Crystal	Space group	Theory	Remark	Theoretical band-gap energy [eV]
trigonal Ba3FeTaNbO9	P3m1	DFT-HSE06	doubtful	1.87